Calculated properties

| compound | symmetry | method | remark | result |
|---|---|---|---|---|
| ordered Ba0.5Sr0.5O | P-3m1, #164 | LDA | doubtful: it includes the strain energy of another functional's geometry | formation energy per atom -2.90 eV/atom |
| Ni3B | I-42m | HSE | - | density of states within about 0.4 eV of the Fermi energy 0.452 states/eV per atom |